DFT results

Crystal; Case; Method; Result
free pair of neutral sodium and lead atoms; lowest electronic state found; scalar-relativistic r2SCAN; "gap from the lowest to the next electron configuration found with the atoms 1.2 Å apart 0.35 eV; gap from the lowest to the next electron configuration found with the atoms 1.3 Å apart 0.44 eV; gap from the lowest to the next electron configuration found with the atoms 1.4 Å apart 0.50 eV; gap from the lowest to the next electron configuration found with the atoms 1.5 Å apart 0.57 eV; gap from the lowest to the next electron configuration found with the atoms 1.6 Å apart 0.67 eV; gap from the lowest to the next electron configuration found with the atoms 1.8 Å apart 0.93 eV"
free pair of neutral titanium and palladium atoms; lowest electronic state found; scalar-relativistic r2SCAN; "gap from the lowest to the next electron configuration found with the atoms 1.1 Å apart 0.02 eV; gap from the lowest to the next electron configuration found with the atoms 1.2 Å apart 0.01 eV; gap from the lowest to the next electron configuration found with the atoms 1.3 Å apart 0.12 eV; gap from the lowest to the next electron configuration found with the atoms 1.4 Å apart 0.39 eV; gap from the lowest to the next electron configuration found with the atoms 1.5 Å apart 0.60 eV; gap from the lowest to the next electron configuration found with the atoms 1.6 Å apart 0.50 eV"
an isolated pair of neutral K and Tc atoms; lowest electronic state found; scalar-relativistic r2SCAN; "gap from the lowest to the next electron configuration found with the atoms 1.3 Å apart 0.03 eV; gap from the lowest to the next electron configuration found with the atoms 1.4 Å apart 0.03 eV; gap from the lowest to the next electron configuration found with the atoms 1.5 Å apart 0.03 eV; gap from the lowest to the next electron configuration found with the atoms 1.6 Å apart 0.25 eV; gap from the lowest to the next electron configuration found with the atoms 1.8 Å apart 0.37 eV; gap from the lowest to the next electron configuration found with the atoms 2 Å apart 0.01 eV"
free pair of neutral chromium and strontium atoms; lowest electronic state found; scalar-relativistic r2SCAN; "gap from the lowest to the next electron configuration found with the atoms 1.8 Å apart 0.45 eV; gap from the lowest to the next electron configuration found with the atoms 2 Å apart 0.47 eV; gap from the lowest to the next electron configuration found with the atoms 2.2 Å apart 0.06 eV; gap from the lowest to the next electron configuration found with the atoms 2.4 Å apart 0.30 eV; gap from the lowest to the next electron configuration found with the atoms 2.6 Å apart 0.53 eV; gap from the lowest to the next electron configuration found with the atoms 2.8 Å apart 0.69 eV"
Mg–Mg pair (neutral atoms, isolated); lowest electronic state found; scalar-relativistic r2SCAN; "gap from the lowest to the next electron configuration found with the atoms 0.1 Å apart 0.69 eV; gap from the lowest to the next electron configuration found with the atoms 0.6 Å apart 0.55 eV; gap from the lowest to the next electron configuration found with the atoms 0.8 Å apart 0.58 eV; gap from the lowest to the next electron configuration found with the atoms 0.9 Å apart 0.34 eV; gap from the lowest to the next electron configuration found with the atoms 1 Å apart 0.22 eV; gap from the lowest to the next electron configuration found with the atoms 1.1 Å apart 0.15 eV"
an isolated pair of neutral Mn and Re atoms; lowest electronic state found; scalar-relativistic r2SCAN; "gap from the lowest to the next electron configuration found with the atoms 0.3 Å apart 0.05 eV; gap from the lowest to the next electron configuration found with the atoms 0.4 Å apart 0.23 eV; gap from the lowest to the next electron configuration found with the atoms 0.45 Å apart 0.02 eV; gap from the lowest to the next electron configuration found with the atoms 0.5 Å apart 0.29 eV; gap from the lowest to the next electron configuration found with the atoms 0.6 Å apart 0.24 eV; gap from the lowest to the next electron configuration found with the atoms 0.7 Å apart 0.49 eV"
free pair of neutral chlorine and rhodium atoms; lowest electronic state found; scalar-relativistic r2SCAN; gap from the lowest to the next electron configuration found with the atoms 2 Å apart 0.09 eV
free pair of neutral nickel and strontium atoms; lowest electronic state found; scalar-relativistic r2SCAN; "gap from the lowest to the next electron configuration found with the atoms 0.4 Å apart 0.70 eV; gap from the lowest to the next electron configuration found with the atoms 0.45 Å apart 0.19 eV; gap from the lowest to the next electron configuration found with the atoms 0.5 Å apart 0.72 eV; gap from the lowest to the next electron configuration found with the atoms 0.6 Å apart 0.04 eV; gap from the lowest to the next electron configuration found with the atoms 1.3 Å apart 0.99 eV; gap from the lowest to the next electron configuration found with the atoms 1.4 Å apart 0.99 eV"